First-principles data

compound, system, method, shortest bond length from Ba to hydroxide [Å], longest bond length from Ba to hydroxide [Å], shortest bond length from Ba to water [Å], longest bond length from Ba to water [Å]
aqueous [Ba(OH)2(H2O)5], "distorted capped trigonal prismatic, singlet", B3LYP-D4/C-PCM with no outer waters, 2.612, 2.726, 2.786, 2.962